WMoSe2Te2 (No. 156), Sb on the Te site (site 3 of 4), 1 in 12 by rev-vdW-DF2 -> lattice constant a 3.414 Å, lattice constant c 27.08 Å, mean distance from the doped site to its 3 nearest neighbours 2.790 Å, change in volume per atom -0.427 %
W7Mo (No. 12) by r²SCAN -> lattice constant a 5.482 Å, lattice constant b 8.956 Å, lattice constant c 5.486 Å
rhombohedral indium monoselenide, Cl on the Se site (site 1 of 2), 1 in 14 by PBE+D3(BJ) -> lattice constant a 4.060 Å, lattice constant c 24.85 Å, mean distance from the doped site to its 3 nearest neighbours 2.730 Å, change in volume per atom 0.943 %
magnesium orthosilicate (Mg2SiO4) (No. 141), Al on the Si site, 1 in 4 by PBEsol -> lattice constant a 5.740 Å, lattice constant c 8.155 Å, mean distance from the doped site to its 4 nearest neighbours 1.793 Å, change in volume per atom 1.986 %